First-principles data

low-density amorphous InGaZnO₄ (5.53 g/cm³), In atom (with a share of the trapped electrons; neighbours O at 2.13, 2.18, 2.24 and 2.26 Å; nearest metal In at 2.81 Å; 3.74 Å from the defect) at interstitial H (charge -1; as a hydroxyl; nearest metals Zn at 2.3 Å, In at 2.5 Å, In at 2.6 Å, In at 3.0 Å and Ga at 3.5 Å) by r²SCAN (remark: a learned potential made the glass; metals trap two of the electrons, and in HSE06 such forms are almost never as stable as charge +1; includes a lasting rearrangement of the glass) → excess s-electron population in the atomic sphere over that of the same atom in the absence of the defect 0.11
amorphous mixed oxide of indium, gallium and zinc in the atomic proportions 2:1:1, In atom (with a share of the trapped electrons; neighbours O at 2.09, 2.26 and 2.32 Å; nearest metal Zn at 2.60 Å; 3.84 Å from the defect) at interstitial H (charge -1; as a hydroxyl; nearest metals Ga at 2.4 Å, Zn at 2.5 Å, In at 2.6 Å, Zn at 2.7 Å and Ga at 3.1 Å) by r²SCAN (remark: a learned potential made the glass; metals trap two of the electrons, and in HSE06 such forms are almost never as stable as charge +1; includes a lasting rearrangement of the glass) → excess s-electron population in the atomic sphere over that of the same atom in the absence of the defect 0.18